Relaxed structures from a DFT study of interstitial O at the metastable form of the coincidence interface of NiAl(110) with N-terminated wurtzite AlN(000-1)

They can include metastable forms and reference structures, such as a clean host or a free molecule. Learned potentials proposed many of the starting structures, and made any amorphous part.

A periodic cell (Al98N44Ni54O), relaxed in r2SCAN with the first 38 atoms held:
197
Lattice="0 8.0993 0 -11.4542 0 0 0.1889 -0.3385 24.4539" pbc="T T T"
N -10.871 3.323 20.532
N -3.589 7.029 20.545
N -6.723 7.764 20.53
N -9.821 0.411 20.607
N -1.492 1.144 20.635
N -4.625 1.876 20.607
N -7.736 2.589 20.554
N -2.55 4.084 20.575
N -5.661 4.83 20.601
N -8.753 5.549 20.598
N -0.423 6.28 20.581
Al -6.376 1.395 21.144
Al -10.5 5.042 21.148
Al -2.197 5.852 21.076
Al -5.342 6.616 21.146
Al -3.248 0.661 21.201
Al -9.485 2.189 21.177
Al -1.157 2.929 21.226
Al -7.391 4.315 21.241
Al -8.442 7.317 21.246
Al -0.1 -0.074 21.276
Al -4.289 3.638 21.269
Ni -6.408 7.71 23.436
Ni -9.312 3.598 23.514
Ni -3.569 7.716 23.55
Ni -0.73 3.635 23.642
Al -10.753 1.602 23.724
Al -7.868 1.613 23.695
Al -4.984 1.639 23.67
Al -2.144 1.629 23.71
Ni -6.478 3.649 23.66
Ni -3.63 3.664 23.713
Al -7.865 5.667 23.731
Al -5.024 5.658 23.745
Ni -9.245 7.667 23.692
Ni -0.677 7.699 23.726
Al -10.72 5.675 23.776
Al -2.141 5.668 23.79
Ni -6.618 1.979 1.25
Al -10.904 3.976 1.208
Al -8.074 3.975 1.209
Al -5.21 3.991 1.244
Al -2.328 3.992 1.239
Al -8.015 8.033 1.204
Al -5.206 8.047 1.163
Al -2.357 8.043 1.219
Ni -9.473 1.928 1.255
Ni -3.779 1.987 1.279
Ni -0.904 1.954 1.278
Ni -9.457 6.007 1.307
Ni -6.632 5.994 1.31
Ni -3.792 6.02 1.282
Ni -0.884 6.015 1.286
Al -10.902 8.03 1.25
Ni -3.775 -0.045 3.233
Ni -9.485 3.994 3.245
Ni -6.607 8.04 3.233
Al -10.917 1.969 3.264
Al -8.045 1.966 3.259
Al -5.192 1.967 3.258
Al -2.331 1.971 3.266
Ni -6.623 3.993 3.271
Ni -3.761 3.994 3.282
Ni -0.891 3.994 3.252
Al -10.919 6.014 3.297
Al -8.047 6.017 3.303
Al -5.184 6.023 3.292
Al -2.333 6.02 3.282
Ni -9.47 8.039 3.262
Ni -0.903 8.046 3.253
Ni -9.489 1.963 5.246
Al -10.918 -0.055 5.277
Al -8.012 -0.055 5.27
Al -5.184 -0.058 5.299
Al -2.354 -0.058 5.273
Ni -6.583 1.986 5.25
Ni -3.76 1.976 5.264
Ni -0.911 1.958 5.272
Al -10.925 3.999 5.299
Al -8.065 4.001 5.279
Al -5.174 3.998 5.297
Al -2.315 3.997 5.299
Ni -9.486 6.046 5.314
Ni -6.59 6.002 5.304
Ni -3.749 6.004 5.317
Ni -0.921 6.035 5.319
Al -8.014 1.98 7.191
Ni -9.421 -0.068 7.27
Ni -0.943 -0.056 7.273
Al -10.916 1.96 7.254
Al -5.173 1.983 7.31
Al -2.36 1.976 7.297
Ni -9.485 3.994 7.341
Ni -6.609 4.013 7.292
Ni -3.743 3.991 7.338
Al -10.933 6.017 7.303
Al -8.029 6.023 7.295
Al -5.156 6.035 7.347
Ni -6.587 -0.047 7.371
Ni -3.756 -0.042 7.351
Ni -0.936 3.98 7.372
Al -2.331 6.024 7.385
Ni -9.344 1.844 9.108
Al -10.924 -0.003 9.192
Ni -0.948 1.94 9.23
Ni -6.691 2.031 9.225
Ni -9.499 6.054 9.237
Al -10.941 3.894 9.294
Al -8.094 4.036 9.334
Al -5.238 4.023 9.318
Ni -6.608 6.028 9.301
Al -5.163 0.025 9.399
Al -2.276 -0.041 9.354
Ni -3.763 2.042 9.388
Al -2.347 4.068 9.415
Ni -0.783 6.028 9.438
Al -7.953 -0.074 9.462
Ni -3.773 6.083 9.514
O -10.635 3.714 11.073
Ni -9.661 7.891 11.081
Ni -6.757 4.22 11.237
Ni -0.657 0.1 11.25
Ni -3.53 0.373 11.302
Al -5.715 1.919 11.345
Al -9.821 2.158 11.341
Ni -4.012 3.828 11.299
Ni -7.998 6.321 11.305
Al -1.95 2.311 11.416
Al -10.541 5.5 11.382
Al -5.296 6.208 11.354
Al -2.241 6.162 11.369
N -6.303 1.465 13.096
N -1.247 2.866 13.126
N -7.397 4.384 13.134
N -8.459 7.316 13.052
N -0.155 -0.018 13.194
N -9.516 2.201 13.163
N -4.276 3.649 13.249
N -10.581 5.206 13.24
N -2.205 5.87 13.218
N -5.324 6.567 13.193
N -3.258 0.691 13.253
Al -6.714 7.799 13.628
Al -9.846 0.403 13.679
Al -7.736 2.636 13.658
Al -10.944 3.4 13.672
Al -2.55 4.105 13.747
Al -8.779 5.568 13.714
Al -1.51 1.118 13.795
Al -4.58 1.894 13.803
Al -5.673 4.801 13.757
Al -0.482 6.365 13.807
Al -3.598 7.052 13.78
N -9.828 0.389 15.592
N -7.744 2.603 15.582
N -10.892 3.349 15.592
N -8.778 5.548 15.615
N -6.715 7.773 15.568
N -1.5 1.135 15.678
N -4.621 1.873 15.679
N -2.533 4.089 15.655
N -5.669 4.813 15.65
N -0.467 6.304 15.688
N -3.588 7.023 15.676
Al -0.11 -0.038 16.231
Al -3.245 0.687 16.24
Al -6.378 1.42 16.187
Al -9.496 2.155 16.152
Al -1.166 2.898 16.219
Al -4.286 3.64 16.221
Al -7.412 4.356 16.194
Al -10.528 5.102 16.189
Al -2.206 5.84 16.241
Al -5.351 6.579 16.191
Al -8.452 7.313 16.176
N -0.117 -0.017 18.128
N -3.245 0.72 18.134
N -6.375 1.444 18.09
N -9.495 2.174 18.066
N -1.17 2.917 18.111
N -4.296 3.659 18.117
N -7.413 4.384 18.098
N -10.521 5.122 18.098
N -2.203 5.865 18.136
N -5.347 6.601 18.093
N -8.464 7.334 18.081
Al -10.872 3.358 18.647
Al -6.725 7.787 18.645
Al -9.826 0.427 18.694
Al -1.496 1.165 18.72
Al -4.632 1.904 18.69
Al -7.755 2.627 18.653
Al -2.551 4.097 18.684
Al -5.673 4.842 18.689
Al -8.775 5.577 18.683
Al -0.439 6.316 18.674
Al -3.598 7.056 18.653
